Calculated properties

When Rh-site S at the [1-10] symmetric tilt Σ3 (112) grain boundary in CsCl-type RhAl (one solute atom per 0.87 nm²) is calculated with PBEsol (remark: not checked against measurements), the lowest segregation energy, referenced to a substitutional site in bulk RhAl (negative values favour segregation) is -1.27 eV.